Calculated properties

At the r²SCAN+SOC level, Ta₄Nb₅(101̄0) in P3̄m1 (12.0 Å thick) shows a density of electronic states g(E) within roughly 0.2 eV on either side of the Fermi level of 1.271 states/eV per atom.